Simulation summary

- CuAlSi2N4 [Pc, no. 7]: r²SCAN density 4.26 g/cm³, energy above competing phases 85 meV/atom, cohesive energy 5.57 eV/atom
- Ca6Cu5AgBiP5 [P-62m, no. 189]: r²SCAN density 4.78 g/cm³, energy above competing phases 55 meV/atom, cohesive energy 3.89 eV/atom
- ErCl2 (erbium dichloride) [P63/mmc, no. 194]: r²SCAN+D4 density 5.27 g/cm³, energy above competing phases 48 meV/atom
- rhombohedral LaAlO3 [R-3c]: r²SCAN density 6.51 g/cm³, energy above competing phases -69 meV/atom, cohesive energy 6.83 eV/atom; vs measured: density 6.51 g/cm³ (pseudocubic perovskite, single crystal, 298 K)
- AgTeO3 [R-3, no. 148]: r²SCAN density 7.37 g/cm³, energy above competing phases 125 meV/atom, cohesive energy 3.41 eV/atom
- La5Au2Bi3Sb2 [P-3m1, no. 164]: r²SCAN+D4 density 8.61 g/cm³, energy above competing phases 44 meV/atom, states at Fermi level 0.46 per eV per atom
- Li2CaRh2Ga2 [R-3m, no. 166]: r²SCAN+rVV10 density 5.54 g/cm³, energy above competing phases 114 meV/atom, cohesive energy 3.78 eV/atom, states at Fermi level 0.39 per eV per atom
- LiMgBN2 [I-4m2, no. 119]: r²SCAN density 1.85 g/cm³, energy above competing phases -17 meV/atom, cohesive energy 4.89 eV/atom; vs measured: LiMgBN2 (tetragonal): density 1.81 g/cm³ (X-ray density)
- Tl3NbS4 [Fdd2, no. 43]: r²SCAN+rVV10 density 6.03 g/cm³, energy above competing phases 16 meV/atom, cohesive energy 4.02 eV/atom
- PtCd [Pmma]: r²SCAN density 14.93 g/cm³, energy above competing phases 35 meV/atom, cohesive energy 3.74 eV/atom, states at Fermi level 0.27 per eV per atom
- CoOsP [Pnma, no. 62]: r²SCAN density 13.21 g/cm³, energy above competing phases 201 meV/atom, cohesive energy 5.59 eV/atom, states at Fermi level 0.53 per eV per atom
- Cs5SbTe4O4F26 [P1]: r²SCAN density 4.22 g/cm³, energy above competing phases 1 meV/atom, cohesive energy 3.61 eV/atom
- CaHf2N3 [C2/m, no. 12]: r²SCAN density 9.86 g/cm³, energy above competing phases 20 meV/atom, cohesive energy 6.70 eV/atom, states at Fermi level 0.18 per eV per atom
- CdTe (cadmium telluride) [Ima2, no. 46]: r²SCAN+rVV10 density 5.11 g/cm³, cohesive energy 2.34 eV/atom; vs measured: CdTe (F-43m): density 5.86 g/cm³ (300 K); CdTe (β, F-43m): cohesive energy 2.08 eV per atom (298 K)
- Pb16HgZr15O48 [P1, no. 1]: HSE06 density 8.03 g/cm³, energy above competing phases 85 meV/atom
- Hf4AuH3 [P-4m2, no. 115]: r²SCAN density 13.43 g/cm³, energy above competing phases 60 meV/atom, cohesive energy 4.96 eV/atom, states at Fermi level 0.40 per eV per atom
- Hf4TaN5 [I4/m, no. 87]: r²SCAN density 14.07 g/cm³, energy above competing phases 97 meV/atom, cohesive energy 7.44 eV/atom, states at Fermi level 0.22 per eV per atom
- NbGeSb [I4/mmm, no. 139]: r²SCAN density 8.25 g/cm³, energy above competing phases 168 meV/atom, cohesive energy 4.49 eV/atom, states at Fermi level 0.56 per eV per atom
- Y2CoOs3Si4 [P42/nnm, no. 134]: r²SCAN density 9.43 g/cm³, energy above competing phases 1 meV/atom, cohesive energy 6.38 eV/atom, states at Fermi level 0.46 per eV per atom
- CoPdSn2Te2 [Pca21, no. 29]: r²SCAN density 8.20 g/cm³, cohesive energy 3.57 eV/atom, states at Fermi level 0.38 per eV per atom
- Li5Ta24Se49 [P3m1, no. 156]: r²SCAN+rVV10 density 7.98 g/cm³, energy above competing phases 13 meV/atom, cohesive energy 5.35 eV/atom, states at Fermi level 0.36 per eV per atom
- Tl2Ca(CN2)2 [P-3m1, no. 164]: r²SCAN+rVV10 density 5.54 g/cm³, energy above competing phases 61 meV/atom, cohesive energy 5.03 eV/atom
- AgZn6AlTe2S6 [Cm, no. 8]: r²SCAN density 4.56 g/cm³, energy above competing phases 63 meV/atom, cohesive energy 3.14 eV/atom
- Mg2Pd5Si [Pbam]: r²SCAN density 8.65 g/cm³, energy above competing phases -46 meV/atom, cohesive energy 4.29 eV/atom, states at Fermi level 0.21 per eV per atom
- Ge3Mo2O9 [P-1, no. 2]: r²SCAN+U density 6.35 g/cm³, energy above competing phases 70 meV/atom
- Y3PdAu [R3]: r²SCAN density 7.50 g/cm³, energy above competing phases 51 meV/atom, cohesive energy 4.72 eV/atom, states at Fermi level 1.04 per eV per atom
- Ag2Ga2Te3Se [C2]: r²SCAN+rVV10 density 5.92 g/cm³, energy above competing phases 9 meV/atom, cohesive energy 3.17 eV/atom
- NaLiCa2Lu2Si2O8F4 [P21]: r²SCAN density 4.50 g/cm³, energy above competing phases 62 meV/atom, cohesive energy 6.00 eV/atom
- FeAlCrO4 [P4122]: r²SCAN+U density 4.66 g/cm³, energy above competing phases -4 meV/atom
- MgHf2ZnAl8 [Pmm2, no. 25]: r²SCAN density 5.48 g/cm³, cohesive energy 3.98 eV/atom, states at Fermi level 0.394 per eV per atom
- Ni6CdZnB4 [Cm, no. 8]: r²SCAN density 8.20 g/cm³, energy above competing phases 33 meV/atom, cohesive energy 4.83 eV/atom, states at Fermi level 0.34 per eV per atom
- CsYTi2O6 [P4/mmm]: r²SCAN+rVV10 density 4.52 g/cm³, energy above competing phases 12 meV/atom, cohesive energy 6.57 eV/atom